ordered Ge$_{0.5}$Si$_{2.5}$C in Amm2, orthorhombic, at 3 GPa / HSE06 / lowest optical-branch frequency at the BZ center (negative for an imaginary mode): 81.85 cm^-1
GeIBr2 in C2/m / r2SCAN+D3(BJ) / ΔH$_f$: -0.8 eV atom⁻¹
F1 Li2 O2 Sc1 in P-3m1, trigonal / PET-OMAD-S (machine-learned potential) (remark: without LO-TO splitting) / highest phonon wavenumber at q = 0 (without LO–TO splitting): 599 cm^-1
Al2 Pd3 Zn1 in P4/mmm, tetragonal / PBEsol / K$_0$: 168 GPa
In2GaAlAs3P in Cm, +2% biaxial strain in the (001) plane, other dimensions held / MACE-MPA-0+D3(BJ) (machine-learned potential) / lowest optical-branch frequency at the BZ center (negative for an imaginary mode): 55.04 cm^-1
Ir1 Mg1 Rh1 Sc1 in F-43m, cubic / TPSS / density of electronic states g(E) within roughly 0.2 eV on either side of the Fermi level: 0.413 states/eV per atom / average v$_F$: 7.655 10⁵ m/s
Bi1 In4 Sb3 in P-43m, cubic, +1.5% biaxial strain parallel to (001) / BEEF-vdW (remark: without LO-TO splitting) / highest phonon wavenumber at q = 0 (without LO–TO splitting): 151 cm^-1
selenium disulfide in C2, monoclinic / BEEF-vdW (remark: doubtful: it relaxed to a cell whose proportions differ from the given one's by over 8%) / mean atomic volume: 32 A^3/atom
CdAl4As4S in R3m, +0.75% biaxial strain in the (0001) plane / HSE06 / theoretical band gap: 2.3 eV
Al2 Hf1 Ru1 in F-43m, cubic / GW (G0W0@r2SCAN) (remark: doubtful: the gap is so narrow that the bands may be crossed or inverted) / theoretical band gap: 0.1 eV
La6Cu3Ni in Amm2, +1% uniaxial strain along [010] / r2SCAN / maximum first-shell bond length around nickel: 3.175 Å / average strain perpendicular to the loading direction: -0.353 %
GaAl2P3 in Cmc21 / r2SCAN / lowest optical-branch frequency at the BZ center (negative for an imaginary mode): 86.53 cm^-1 / mean κ$_{lat}$ (T = 300 K): 43.92 W/mK / isotopically pure lattice thermal conductivity κ$_{pure}$ at 300 K, averaged over x, y and z: 44.81 W/mK
Al1 Au5 in P-62m, hexagonal / PET-OMat-S (machine-learned potential) (remark: without LO-TO splitting) / highest phonon wavenumber at q = 0 (without LO–TO splitting): 172 cm^-1
Ga2Al2B3As7 in I-4m2 / PBEsol / polycrystalline shear wave velocity: 3.485 km s⁻¹ / Debye temperature from elastic wave velocities: 434.8 K
Au1 Ba1 F6 Na1 in C2, monoclinic / r2SCAN / avg. NN distance at the Na site (4 neighbors): 2.180 Å
Se1 Sn4 Te4 Zn1 in I4mm, tetragonal / AM05 / mean atomic volume: 29 A^3/atom
Na1 Nb1 Se4 Tl2 in I-42m, tetragonal / PET-MAD-S 1.6 (machine-learned potential) / isotropic shear modulus μ (Hill approximation): 6.09 GPa / E$_{VRH}$: 16.62 GPa / elastic stiffness c11: 40.41 GPa / elastic stiffness c12: 11.42 GPa / elastic stiffness c13: 10.74 GPa / elastic stiffness c33: 36.22 GPa
Ba1 Cu2 Pt3 in P6/mmm, hexagonal / HSE06 / lowest optical-branch frequency at the BZ center (negative for an imaginary mode): 65.04 cm^-1
Ga1 Ge1 O3 in P-31m, trigonal / r2SCAN / lowest optical-branch frequency at the BZ center (negative for an imaginary mode): 176.7 cm^-1 / mean κ$_{lat}$ (T = 300 K): 37.03 W/mK / κ$_L$ perpendicular to c at 300 K: 44.34 W/mK / isotopically pure lattice thermal conductivity κ$_{pure}$ at 300 K, averaged over x, y and z: 37.97 W/mK
Ni1 Pt1 Si1 in F-43m, cubic, same cell size and shape as PtPdSi / PBEsol (remark: doubtful) / density of electronic states g(E) within roughly 0.2 eV on either side of the Fermi level: 0.584 states/eV per atom / average v$_F$: 5.179 10⁵ m/s / maximum spin magnetic moment on a single atom: 0.000 μ_B
Ag2 Be1 Se4 Ti1 in I-4, tetragonal, at 1 GPa / HSE06 (remark: without LO-TO splitting) / highest phonon wavenumber at q = 0 (without LO–TO splitting): 460 cm^-1
Ba1 F1 Ni1 P1 in P4/nmm, tetragonal / r2SCAN+rVV10 / mean atomic volume: 18 A^3/atom
Al3 Ca2 Cu1 in R-3m, rhombohedral / MACE-MPA-0 (machine-learned potential) / lowest optical-branch frequency at the BZ center (negative for an imaginary mode): 97.08 cm^-1
WAlO4 in Cmmm / r2SCAN (remark: doubtful) / density of electronic states g(E) within roughly 0.4 eV on either side of the Fermi level: 0.135 states/eV per atom